L12 TaCo3
functional: r²SCAN
calculated band gap: 0.0 eV

orthorhombic SiS2 in Ibam
functional: r2SCAN+D3(BJ)
calculated band gap: 3.1 eV